trigonal AlSiO3 (P-31m) by DFT-PBEsol -> second-order elastic constant C33 201.7 GPa, second-order elastic constant C44 40.24 GPa, Γ-point frequency of the computational cell's topmost phonon branch 819.7 1/cm, polycrystalline Poisson's ratio ν (Hill average) 0.283, longitudinal sound speed in the polycrystalline material 9.053 km/s, transverse elastic wave velocity in the polycrystal 4.981 km/s